First-principles data

With HISS + one-dimensional multiphonon theory with HSE06 coupling, we obtain for a titanium–germanium defect pair (Ti<sub>Si</sub>–Ge<sub>Si</sub>) in 4H-SiC (at the h site of Si and the k site of Si, spin moment 0 μB in charge state 0 and 1 μB in charge state -1) (remark: the pair isn't bound at some charges; such values missed their lab check badly, and real capture can be far faster) a direct multiphonon-emission cross section for conduction-band electron capture at 300 K, q = 0 of 5.6e-17 cm².
Calculations on an oxygen–phosphorus defect pair (O<sub>i</sub>–P<sub>Si</sub>) in beta-Si<sub>3</sub>N<sub>4</sub> (spin state with total moment 1 μB for defect charge -2 and 0 μB for defect charge -3, metastable form of the defect at charge -2) with HSE06 + one-dimensional multiphonon theory (remark: it has rearranged away from the named sites; one charge is never the lowest (negative U); from an extrapolated curve; other routes probably dominate; such values missed their lab check badly, and real capture can be far faster) yield a direct multiphonon hole capture cross-section at 300 K, charge state -3 of 9.4e-22 cm², a direct multiphonon hole capture cross-section at 150 K, charge state -3 of 6.7e-22 cm², a direct multiphonon hole capture cross-section at 450 K, charge state -3 of 2.9e-21 cm², a hole capture coefficient C<sub>p</sub> at 300 K by direct multiphonon capture, initial charge state -3 of 1.1e-14 cm³/s and an E<sub>a</sub> of the hole-capture cross-section σ<sub>p</sub>(T) around 300 K (initial charge state q = -3) of 0.05 eV.
Calculations on an aluminum self-interstitial in sapphire (Al<sub>2</sub>O<sub>3</sub>) (spin state with total moment 1 μB for defect charge 0 and 0 μB for defect charge -1, metastable form of the defect at charge -1) with r²SCAN + one-dimensional multiphonon theory with HSE06 coupling (remark: the carrier changes its orbital on the way; such values missed their lab check badly, and real capture can be far faster) yield a direct multiphonon-emission cross section for conduction-band electron capture at 300 K, q = 0 of 2.6e-17 cm².
Calculations on a vacancy–nitrogen defect pair (V<sub>O</sub>–N<sub>O</sub>) in monoclinic HfO<sub>2</sub> (P2<sub>1</sub>/c) (first O site 4-coordinate by Hf, mean 2.20 Å, second O site 3-coordinate by Hf, mean 2.08 Å, spin-only moments 1 μB (charge +2) and 0 μB (charge +1), charge +2 in a higher-lying local minimum) with HISS + one-dimensional multiphonon theory with HSE06 coupling (remark: one charge is never the lowest (negative U); the host also self-traps holes; such values missed their lab check badly, and real capture can be far faster) yield a direct multiphonon hole capture cross-section at 300 K, charge state +1 of 1.4e-17 cm².
With r²SCAN + one-dimensional multiphonon theory with HSE06 coupling, we obtain for osmium replacing titanium in rutile (TiO<sub>2</sub>) (overall spin moment 2 μB when the defect charge is +2, 3 μB when it is +1) (remark: depends on the cell's size; other routes probably dominate; depends on where the coupling is taken; such values missed their lab check badly, and real capture can be far faster) a direct multiphonon-emission cross section for conduction-band electron capture at 300 K, q = +2 of 7.5e-20 cm².
With DD-r²SCAN + one-dimensional multiphonon theory with HSE06 coupling, we obtain for F on N's site next to interstitial H in wurtzite GaN (P63mc) (net spin 0 μB at charge +3 and 1 μB at charge +2) (remark: one charge is never the lowest (negative U); the pair isn't bound at some charges; one vibration describes it poorly; from an extrapolated curve; near or past the s-wave limit, so it only shows fast capture; such values missed their lab check badly, and real capture can be far faster) a direct multiphonon-emission cross section for conduction-band electron capture at 300 K, q = +3 of 1.4e-11 cm².
Calculations on a zinc–germanium defect pair (Zn<sub>Si</sub>–Ge<sub>Si</sub>) in Si (overall spin moment 2 μB when the defect charge is 0, 1 μB when it is -1) with HISS + one-dimensional multiphonon theory with HSE06 coupling (remark: the spin is unsure; from an extrapolated curve; such values missed their lab check badly, and real capture can be far faster) yield a direct multiphonon hole capture cross-section at 300 K, charge state -1 of 5.2e-15 cm².
Calculations on Zr on Si's site next to Zr on Si's site in α-quartz SiO2 (P3221) (net spin 0 μB at charge 0 and 1 μB at charge -1, in a metastable form at charge 0) with HISS + one-dimensional multiphonon theory with HSE06 coupling (remark: the same atoms are lower as another defect; the pair isn't bound at some charges; the carrier changes its orbital on the way; such values missed their lab check badly, and real capture can be far faster) yield a direct multiphonon-emission cross section for conduction-band electron capture at 300 K, q = 0 of 7.9e-15 cm².